Simulation summary

crystal; space group; case; functional; remark; result; observed
orthorhombic FeVO3; Pna2_1; -; r²SCAN+U; -; "maximum magnetic moment on an individual atom 3.83 Bohr magnetons; magnetization 0.00 T; energy of the lowest non-ferromagnetic order relative to the ferromagnetic state -155 meV per magnetic atom"; FeVO3 (phase not stated): saturation moment per atom 0.03 μB (4.2 K, at 11 kG, weak net moment, vibrating coil magnetometer)
ScSe2; C2/m; -; DFT (r2SCAN); -; mean atomic volume 24.4 Å³/atom; -
orthorhombic Y3Co13Al2; Cmmm; u: 6.9, double counting: fixed, bands: r2scan, kelvin: 600; r²SCAN+DMFT at 600 K with U = 6.9 eV and a fixed double counting; -; percentage of magnetic-ion-derived states at the poorer edge of the DMFT gap E_g, reported as 0 if E_g is zero or set by a wide band 0.00 %; -
Na3TbHfO5; Fddd; -; DFT (r2SCAN); -; mean atomic volume 12.9 Å³/atom; -
AuSnO(BO3); Cmcm; -; r²SCAN+rVV10; -; mean atomic volume 13.5 Å³/atom; -
cubic BaCa3TiAs4(210) surface; P-43n; -; DFT (r2SCAN); perhaps lowered by a distortion; surface energy γ 0.78 J m-2; -
orthorhombic MgNiO2; Pnnm; -; hybrid DFT (HSE06); -; average altermagnetic spin splitting (HSE06) 0.070 eV; -
cubic CsBaAs; F-43m; -; hybrid DFT (HSE06); -; calculated bandgap energy 1.28 eV; -
monoclinic Al3O5H; C2/c; -; DFT (r2SCAN); -; "ρ 3.84 g/cc; signed distance to the hull of all other phases (positive above) 39 meV atom⁻¹; cohesive energy 5.94 eV atom⁻¹"; -
hexagonal LiPtSn; P6_3/mmc; -; DFT (r2SCAN); -; mean atomic volume 17.4 Å³/atom; -
orthorhombic MnFe2O4; Cmcm; -; r²SCAN+U; -; "maximum magnetic moment on an individual atom 4.13 Bohr magnetons; magnetization 0.00 T; energy of the lowest non-ferromagnetic order relative to the ferromagnetic state -140 meV per magnetic atom"; MnFe2O4 (spinel, Fd-3m): ordered moment 4.6 μB (for Mn, 4.2 K, tetrahedral A-site average, about 81% Mn, rest Fe, neutron diffraction), saturation magnetisation 0.515 T (290 K)
tetragonal CuNbO4; I4/mcm; -; DFT (r2SCAN); -; magnetic moment per atom 0.00 Bohr magnetons per atom; -